We ran r2SCAN+rVV10//rev-vdW-DF2 on cyclo[C(C(CH)(CH3))CHCHC(CH3)CHCH]_ad → cyclo[C(C(CH)(CH3))CHCHC(CH2)CHCH]_ad + H_ad on the (10-11) surface of Ru (remark: the same calculation in rev-vdW-DF2 missed its lab check) and found that its intrinsic activation energy of the surface step, from the adsorbed reactant is 0.09 eV.

When the decomposition of surface-bound CO2 to surface-bound CO and oxygen adatom on Mo(321) is calculated with r2SCAN+rVV10//rev-vdW-DF2 (remark: the same calculation in rev-vdW-DF2 missed its lab check), the intrinsic activation energy of the surface step, from the adsorbed reactant is 0.46 eV and the ETS relative to the gas-phase reactant is -1.88 eV.